Simulation summary

## tetragonal CuCo$_3$Al$_2$ in P4/mmm
MACE-MPA-0 (machine-learned potential) results
G$_H$: 93.59 GPa
Hill Young's modulus E$_H$: 239.7 GPa
elastic stiffness coefficient c$_{11}$: 261.9 GPa
elastic stiffness coefficient c$_{12}$: 140.0 GPa
elastic stiffness coefficient c$_{13}$: 148.8 GPa
elastic stiffness coefficient c$_{33}$: 239.4 GPa

## trigonal CrTi$_2$SiC$_4$ in P3m1
PET-OMat-S (machine-learned potential) results
G$_H$: 65.29 GPa
Hill Young's modulus E$_H$: 173.6 GPa
elastic stiffness coefficient c$_{11}$: 291.2 GPa
elastic stiffness coefficient c$_{12}$: 132.6 GPa
elastic stiffness coefficient c$_{13}$: 124.1 GPa
elastic stiffness coefficient c$_{33}$: 206.2 GPa

## W2SSe3 in P3m1
GFN1-xTB (tight binding) results
G$_H$: 40.07 GPa
Hill Young's modulus E$_H$: 97.24 GPa
elastic stiffness coefficient c$_{11}$: 189.5 GPa
elastic stiffness coefficient c$_{12}$: 26.58 GPa
elastic stiffness coefficient c$_{13}$: 12.44 GPa

## tetragonal Cs$_2$InH$_5$ in P4/mmm
SevenNet-l3i5 (machine-learned potential) results
G$_H$: 9.78 GPa
Hill Young's modulus E$_H$: 24.19 GPa
elastic stiffness coefficient c$_{11}$: 27.09 GPa
elastic stiffness coefficient c$_{12}$: 3.66 GPa
elastic stiffness coefficient c$_{13}$: 9.75 GPa
elastic stiffness coefficient c$_{33}$: 43.61 GPa